bare MgO(100), surface Mg atom (bonded to 5 O, and to F of the adsorbate; 0.1 Å above the adsorbate-free surface's top heavy atom; one of 4 alike) beside intact adsorbed WF6, coverage 0.71 per nm² | r2SCAN ΔSCF on r2SCAN+rVV10 geometries (remark: its lab check passed, but had no case like this; its calibration, in a metal, may not carry over; a bond of the surface opens) | E_B(Mg 2p3/2) (adsorbate-free surface E_vac = 0, calibrated to one experimental line) 53.95 eV
Ge atom dissolved interstitially in amorphous Al2O3, Fermi level at mid-gap | r2SCAN+rVV10 on r2SCAN geometries (remark: not checked against measurements; a learned potential made the glass) | stable charge state q 2 e
2H-MoS2 (space group P63/mmc) doped with 2.3×10²¹ cm⁻³ niobium occupying 12.5% of the molybdenum sites, bulk layered crystal, periodic array of neutral dopants, at the undoped r2SCAN+rVV10 lattice, no spin-orbit coupling | HSE06 on r2SCAN+rVV10 geometries (remark: not checked against measurements) | root-mean-square matrix element for hole scattering by dopants, multiplied by the cell volume, at wavevector transfer 1.14 Å⁻¹ and 0.90 eV from the band edge 66 eV Å³
unsupported 5-cation-layer HfO2 (101) slab cleaved from the tetragonal P42/nmc phase, indexed on a 3.6 × 3.6 × 5.2 Å cell, 2×1 cell, bare | one-shot HSE06 on r2SCAN+rVV10 orbitals and geometries (remark: not checked against measurements) | specific surface energy (mean of both faces) 1.20 J/m² | energy difference E − E_m (m: bulk monoclinic P21/c phase) 490.8 meV per cation | bulk energy of the parent phase with respect to monoclinic P21/c bulk 155.5 meV per cation
F/NH-terminated β-Si3N4(0001) (6.0 F/nm², 6.0 NH/nm²), ligand transfer F* + SiCl4 → Cl* + SiFCl3, which hands Cl to a top Si atom (originally bonded to 3 N and 1 F), 1.50 nm² cell | transition-state theory on r2SCAN+rVV10 (remark: this method missed its lab check on barriers) | common logarithm of the reaction frequency per free site in s⁻¹ at 150 °C, gas supplied at 1 Torr -23.7 | common logarithm of the reaction frequency per free site in s⁻¹ at 250 °C, gas supplied at 1 Torr -19.0 | common logarithm of the reaction frequency per free site in s⁻¹ at 350 °C, gas supplied at 1 Torr -15.7 | log10 of the unimolecular rate constant in s⁻¹ at 150 °C, adsorbed state to transition state -16.7 | log10 of the unimolecular rate constant in s⁻¹ at 250 °C, adsorbed state to transition state -11.3 | log10 of the unimolecular rate constant in s⁻¹ at 350 °C, adsorbed state to transition state -7.6
Si(100)-(2×1), with one Cl on each dimer atom, then modified (Cl replaced by F: 5.1 per nm²), recoil ejection of SiF from the surface, kick along the outward normal to the group SiF as a whole, which has 3 Si-Si bonds to the surface and whose Si lies 1.93 Å below the highest atom, 1.18 nm² cell at 0 K | r²SCAN | mean length of its Si-Si bonds to the surface (before the kick) 2.37 Å | Si-F bond length within the group (before the kick) 1.61 Å | Q_Bader(group) before recoil -0.03 e
gaseous dicobalt hexacarbonyl tert-butylacetylene (CCTBA), O atom (bonded to C; one of 6 alike), isolated molecule | r2SCAN on r2SCAN+rVV10 geometries | ground-state QTAIM charge of O -1.15 e | QTAIM charge of O in the presence of the core hole, including the hole's charge -0.68 e | spread of initial-state O 1s binding-energy shifts over like sites (maximum minus minimum) 0.14 eV
amorphous Ta2O5 with 4.7 OH/nm², reaction [C2H3O2]H* + HfCl4 → [C2H3O2]HfCl3* + HCl at a full inhibitor layer of acetic acid (bound by AcOH + OH* → C2H3O2* + H2O; 3.9 per nm²), 1.27 nm² cell | rev-vdW-DF2//r2SCAN+rVV10 (remark: not checked against measurements; one patch of a glass that a learned potential made; the slab has a lower form) | reaction energy with the products still adsorbed, referenced to the separated reactants -0.59 eV | overall reaction energy, separated reactants to separated products -0.30 eV